Simulation summary

- Na at the Ga site of silica chabazite containing 0 Ge: PBE-D4 binding of N2 34.2 kJ/mol, binding of CO2 51.9 kJ/mol, largest sphere that passes 3.4 Å